Simulation summary

At the r²SCAN+rVV10 level, the reaction HfCl4 → HfCl3* + Cl* (dissociative adsorption) on InAs(110) clean surface (cell cross-section 1.57 nm² parallel to the surface) shows a d(Hf–As) at the TS (bond formed) of 2.57 angstrom, a d(Cl–In) at the TS (bond formed) of 2.42 angstrom, a d(Hf–Cl) at the TS (bond cleaved) of 3.73 angstrom and a lower bound on the magnitude of the imaginary frequency at the transition state of 43 cm^-1.